Within HSE06 hybrid DFT, a defect pair of Li at the Al position and S at the N position in AlN (most stable geometry for each charge state) (remark: not checked against measurements) is found to have a transition level above valence band (0/-1) of 1.31 eV, a pressure coefficient of the transition level's height above the valence band (0/-1) of -1 meV/GPa and a pressure coefficient of the transition level's depth below the conduction band (0/-1) of 45 meV/GPa.
One impact of a neutral 15 eV Ar atom on GaN(0001), with three Cl for every four top Ga atoms (incident along the normal, on a line that passes 1.42 Å from Cl 1.8 Å above the top and 0.16 Å from Ga 0.1 Å below the top, slab at 0 K, depths below the host's highest atom, negative above it) was studied in r2SCAN molecular dynamics (remark: one trajectory, not a mean), where its kinetic energy of the projectile (at 1.3 fs) equals 15.02 eV, its kinetic energy of the projectile (at 8.9 fs) equals 14.96 eV, its kinetic energy of the projectile (at 16.6 fs) equals 14.26 eV, its kinetic energy of the projectile (at 24.7 fs) equals 11.30 eV, its kinetic energy of the projectile (at 30.3 fs) equals 8.54 eV and its kinetic energy of the projectile (at 34.4 fs) equals 7.09 eV.